First-principles data

amorphous phase of In-Ga-Zn-O with 2:1:1 cation stoichiometry, O atom (bonded to 2 In and 2 Zn; 3.18 Å from the defect) at an O vacancy holding two H (charge 0; as two H on metals; the missing O was bonded to 2 In and 2 Zn; nearest metals Zn at 2.0 Å, In at 2.1 Å, In at 2.2 Å, Zn at 2.5 Å and Zn at 3.4 Å)
functional: LAK on r²SCAN geometries
remark: such values missed their lab check; a learned potential made the glass
quadrupole coupling C_Q of ¹⁷O: -3.48 MHz